DFT results

[perturbation theory (r²SCAN)] Ag2MgGeTe4 (I-4), temperature: 900, bands: hse06, carriers: electrons, doping: 19: electronic contribution to the dielectric constant as entered in AMSET = 9.8
[perturbation theory (r²SCAN)] TiGe2O6 (C2/c): electronic contribution to the dielectric constant as entered in AMSET = 3.7
[perturbation theory (r²SCAN)] Ag2In2SiSe6 (Cc, monoclinic): electronic contribution to the dielectric constant as entered in AMSET = 7.3
[perturbation theory (r²SCAN)] Ag2CdSiSeS3 (Cm): electronic contribution to the dielectric constant as entered in AMSET = 6.2
[perturbation theory (r²SCAN)] CuBSeS (Cc), temperature: 600, bands: hse06, carriers: holes, doping: 19: electronic contribution to the dielectric constant as entered in AMSET = 8.4
[perturbation theory (r²SCAN)] La3GaO6 (Cmc21): electronic contribution to the dielectric constant as entered in AMSET = 4.0
[perturbation theory (r²SCAN)] TlLaTe4 (P4/nbm, tetragonal): electronic contribution to the dielectric constant as entered in AMSET = 11.2
[perturbation theory (r²SCAN)] CaAl2Sb2O7 (R32, rhombohedral): electronic contribution to the dielectric constant as entered in AMSET = 3.4
[perturbation theory (r²SCAN)] Zn2GeTe4 (I-42m, tetragonal): electronic contribution to the dielectric constant as entered in AMSET = 9.5
[perturbation theory (r²SCAN)] ordered Mg0.2Zn0.8Te (I-4, tetragonal), temperature: 900, bands: hse06, carriers: holes, doping: 19: electronic contribution to the dielectric constant as entered in AMSET = 7.1
[perturbation theory (r²SCAN)] NaBeSb (P63/mmc), temperature: 900, bands: hse06, carriers: electrons, doping: 19: electronic contribution to the dielectric constant as entered in AMSET = 8.6
[perturbation theory (r²SCAN)] galena (lead sulfide): electronic contribution to the dielectric constant as entered in AMSET = 14.0